At the r2SCAN+U+rVV10 level, BaCl4Co in I4_1/amd shows a formation energy relative to the convex hull of 65 meV atom⁻¹ and a theoretical density of 2.98 g cm⁻³.